Computed values

Compound & Space group & Functional & Remark & B_0 [GPa] \\
\hline
Al2AsGaP2 & I-4m2 & GGA-PBEsol & - & 81 \\
Al3FeTaZr & R3m & EAM (force field) & doubtful: it relaxed to a cell whose proportions differ from the given one's by over 8% & 136 \\
Br4ORbV & C2 & PET-OMat-S (machine-learned potential) & doubtful: it relaxed to a cell whose proportions differ from the given one's by over 8% & 5 \\
Ca2Se5W & C2 & PET-OMAD-S (machine-learned potential) & - & 24 \\
CsRbS4Y2 & P-6m2 & BEEF-vdW & - & 41 \\
Ge9Sn5 & R3m & GGA-PBEsol & - & 55 \\
As4SbSc5 & Immm & PET-OMAD-S (machine-learned potential) & - & 81 \\
Fe2S3Y & P-3m1 & GGA-PBEsol & not the ground state & 91 \\
HfMo2Ta & P4/mmm & HSE & - & 199 \\
I3Li7O2 & I4/mmm & GGA-PBEsol & - & 27 \\
Ba3Bi2OSr & Immm & GGA-PBEsol & - & 38 \\
La2PSe & R-3m & GGA-PBEsol & - & 78 \\